With r2SCAN+U, we obtain for SnWO4 (space group P2/c) a theoretical Kane energy at the minimum direct band gap of 0.80 eV, a theoretical blueshift of the optical absorption onset from the electronic band gap of 0.06 eV, a birefringence (λ = 589 nm) of 0.326 and a n(589 nm) of 2.46. With r2SCAN+rVV10, we obtain for ordered LiMg$_2$In$_{0.5}$Ga$_{1.5}$AlTe$_5$ (space group P2) (gap: HSE06, wavelength: 589, thickness: 500) a theoretical Kane energy at the minimum direct band gap of 0.57 eV. Calculations on FeMoO3 (space group P-1) with r2SCAN+U yield a theoretical Kane energy at the minimum direct band gap of 0.07 eV, a birefringence (λ = 589 nm) of 0.607 and a n(589 nm) of 2.31. Calculations on Ba$_2$FeScO$_6$ (space group P6$_3$mc) with r2SCAN+U yield a theoretical Kane energy at the minimum direct band gap of 0.01 eV, a theoretical blueshift of the optical absorption onset from the electronic band gap of 0.29 eV, a birefringence (λ = 589 nm) of 0.285 and a n(589 nm) of 3.03. With DFT (r2SCAN), we obtain for Tl$_4$CdNb$_2$O$_8$ (space group P$\bar{1}$) a theoretical Kane energy at the minimum direct band gap of 0.24 eV. Calculations on Na$_4$CaBi$_2$ (space group P2$_1$/m) with DFT (r2SCAN) yield a theoretical Kane energy at the minimum direct band gap of 3.85 eV. With r2SCAN+D4, we obtain for GeS (space group Cmcm) (gap: HSE06, wavelength: 589, thickness: 500) a theoretical Kane energy at the minimum direct band gap of 1.96 eV. With DFT (r2SCAN), we obtain for KBeInSiS$_4$ (space group C2) a theoretical Kane energy at the minimum direct band gap of 0.90 eV. Calculations on KB$_3$S$_5$ (space group C2) (gap: HSE06, wavelength: 589, thickness: 500) with DFT (r2SCAN) yield a theoretical Kane energy at the minimum direct band gap of 0.07 eV. With DFT (r2SCAN), we obtain for CrTiTaO$_6$ (space group P312) (gap: HSE06, wavelength: 193, thickness: 500) a theoretical Kane energy at the minimum direct band gap of 0.02 eV. With r2SCAN+U, we obtain for bixbyite dititanium trioxide a theoretical Kane energy at the minimum direct band gap of 0.00 eV, a theoretical blueshift of the optical absorption onset from the electronic band gap of 0.20 eV, a birefringence (λ = 589 nm) of 0.000 and a n(589 nm) of 2.14. With DFT (r2SCAN), we obtain for YHfZrPt$_2$AuSb$_4$ (space group I2$_1$2$_1$2$_1$) a theoretical Kane energy at the minimum direct band gap of 0.57 eV.